First-principles data

formula & symmetry & method & remark & calculated VBM–CBM gap [eV] \\
\hline
LiSbO₂ & P4mm & HSE06@PBE & doubtful: the step to a band edge, which was taken from another method's bands, may not hold here & 1.67 \\
KNaO & F4̄3m & GW (G0W0@PBEsol) & - & 3.14 \\
Ta₂Nb₂C₃ & I4/mmm & LDA & - & 0.00 \\
SnSi3Ge4 & P-43m & GFN1-xTB (tight binding) & doubtful: the gap is so narrow that the bands may be crossed or inverted & 0.08 \\